{"formula": "gaseous Nb(OH)(OiPr)2", "case": "name: hydroxodiisopropoxoniobium", "xc": "ωB97M-V//ωB97X-D3(BJ)", "remark": "not checked against measurements; a ground state's spin is unsure", "IP_ad [eV]": 5.74}
{"formula": "tetragonal (P4mm) PbZr₀.₅Ti₀.₅O₃(001) sandwiched between short-circuited Pd(001) electrodes", "case": "16 cation planes thick, ending in (Zr,Ti)O2 below and PbO above, ordered alloy, fcc Pd strained to fit the film, single domain, polarized away from the top interface", "xc": "RPBE on r²SCAN+rVV10 geometries", "remark": "not checked against measurements; an interface reacted", "E_z in the film (+z along the out-of-plane polarization) [MV/cm]": -3.8}
{"formula": "P diffusion along the (21-31) twin boundary in hcp Ru", "xc": "GGA-PBEsol", "remark": "the same calculation in r2SCAN missed its lab check", "energy of the segregated solute minus that at its most stable site in bulk Ru [eV]": -2.02}
{"formula": "oxidation of the Si–Ge bond in the SiGe cluster model Si(OH)₃-Ge(GeH₃)₃ by HO₂⁻ in water", "case": "stepwise oxidation mechanism, 3 additional explicit waters, etchant concentration 1 mol/L", "xc": "ωB97M-V/C-PCM//B3LYP-D4", "remark": "this method missed its lab check; the change with temperature is unreliable; a structure keeps a stray imaginary mode; ωB97M-V's barriers for Ge and SiGe are far above those from measured etch rates", "lg(k/s⁻¹) per bond from Eyring theory at 80 °C and c(etchant) = 1 mol/L": 7.8}
{"formula": "F diffusion along the Σ = 9 (114)[11̄0] symmetric tilt boundary in body-centered cubic Mo", "xc": "r²SCAN", "remark": "this method missed its lab check", "energy of the segregated solute minus that at its most stable site in bulk Mo [eV]": -2.78}
{"formula": "clean GaN(101̄0) surface", "case": "N atom (in NH2; bonded to 2 H, and to 2 Ga of the surface) of the adsorbed product of the step NH3 → NH2* + H* (NH3 dissociates at a bond to H), 1.01 nm⁻² coverage", "xc": "HSE06 ΔSCF on r²SCAN+rVV10 geometries", "remark": "not checked against measurements; the product may have lower forms", "N 1s binding energy shift relative to N bonded to 3 H in gas-phase NH₃ [eV]": -1.90}
{"formula": "fluorinated alpha-Al₂O₃(0001), 10.2 F/nm²", "case": "ligand transfer F* + TiCl4 → Cl* + TiFCl3, which hands Cl to a top Al atom (originally bonded to 2 O and 2 F), cell area 1.37 nm²", "xc": "HSE06-D3(BJ)//r²SCAN+rVV10", "remark": "r2SCAN+rVV10 missed its lab check on barriers; a higher saddle may lie on the way; a lower path may exist; a more strongly bound state lies off this path; the starting site has a lower form", "overall activation energy with desorption included, taken as the largest climb from any state to a later one [eV]": 0.99}
{"formula": "gaseous HCOCl", "case": "name: formyl chloride", "xc": "binary-encounter-Bethe (BEB) theory on G0W0 levels//ωB97X-D3(BJ)", "remark": "not checked against measurements", "σ_ion (total, electron impact, 100 eV) [Å²]": 6.64, "σ_ion (total, electron impact, 200 eV) [Å²]": 5.42, "σ_ion (total, electron impact, 500 eV) [Å²]": 3.25, "σ_ion (total, electron impact, 1000 eV) [Å²]": 1.98}
{"formula": "gaseous GeH3(NMe2)", "case": "name: (dimethylamino)germane", "xc": "binary-encounter-Bethe (BEB) theory on G0W0 levels//ωB97X-D3(BJ)", "remark": "not checked against measurements", "σ_ion (total, electron impact, 70 eV) [Å²]": 13.3, "σ_ion (total, electron impact, 100 eV) [Å²]": 12.7, "σ_ion (total, electron impact, 200 eV) [Å²]": 9.82, "σ_ion (total, electron impact, 500 eV) [Å²]": 5.64, "σ_ion (total, electron impact, 1000 eV) [Å²]": 3.39}
{"formula": "monoclinic O₂Zr", "case": "Cu_Zr, M_tot = 0 μ_B at q = -1, M_tot = 1 μ_B at q = -2", "xc": "HSE", "remark": "the spin is unsure; such barriers missed their lab check, and real ones can be far lower", "classical electron capture barrier at charge -1 from the configuration coordinate diagram [eV]": 1.71, "ΔE_b for e⁻ capture (Marcus), initial charge state -1 [eV]": 1.70}
{"formula": "4-atom In cluster on hydroxylated monoclinic HfO₂(1̄11), with 2.3 terminal OH and 2.3 bridging OH per nm²", "case": "lowest-energy isomer identified, without surface reaction", "xc": "GGA-PBEsol", "remark": "the same calculation in r2SCAN+rVV10 missed its lab check", "cluster binding energy per atom vs. separated adatoms on the surface (positive = bound) [eV]": 0.41, "binding energy of one atom to the rest of the adsorbed cluster, relative to an isolated adatom (positive if bound) [eV]": 0.70, "binding energy per atom relative to free atoms (positive = bound) [eV]": 1.82, "energy to split into supported clusters of 2 and 2 atoms [eV]": 0.66}
{"formula": "Nb2N", "sg": "P-31m", "case": "Ga migration by the vacancy mechanism, on Nb's site, paired with a vacancy of Nb", "xc": "RPBE on r²SCAN geometries", "remark": "the same calculation in r2SCAN missed its lab check", "activation energy of diffusion at a fixed vacancy concentration [eV]": 2.61}
{"formula": "gaseous CoH", "case": "name: cobalt monohydride", "xc": "G0W0@ωB97X-D3(BJ)//ωB97X-D3(BJ)", "remark": "not checked against measurements", "ionization energy of occupied level 7, counted from the highest, degenerate levels grouped [eV]": 11.4}
{"formula": "gaseous AlCpMe2", "case": "name: (cyclopentadienyl)dimethylaluminium", "xc": "G0W0@ωB97X-D3(BJ)//ωB97X-D3(BJ)", "ionization energy of occupied level 1, counted from the highest, degenerate levels grouped [eV]": 8.3}
{"formula": "bare wurtzite ZnO(101̄0)", "case": "ordered monolayer of the carboxylic acid C19H38O2 (R-COOH → RCOO* + H*, R = octadecyl, H* on a surface anion), 4.47 molecules/nm², 3 per cell", "xc": "r²SCAN+rVV10 on rev-vdW-DF2 geometries", "remark": "this kind of calculation missed its lab check; such changes were mostly too negative", "ΔWF upon coating (vacuum-level offset, band bending not included) [eV]": -0.52}
{"formula": "zircon (O₄SiZr)", "case": "La_Zr-N_O associate, most stable geometry for each charge state", "xc": "DD-r²SCAN", "remark": "the pair may not be bound; the supercell may bias an open shell's anisotropy; not checked against measurements", "formation energy shift per percent of tensile biaxial (001) strain, q = -1, at E_F = E_V [meV/%]": -386, "strain derivative of the defect formation energy for uniaxial stress along [100] (tensile strain positive), charge state -1, E_F at the VBM, minimum over defect orientations [meV/%]": -201, "maximum strain derivative of the defect formation energy over orientations, uniaxial tension along [100], charge state -1, Fermi level at the VBM [meV/%]": -166}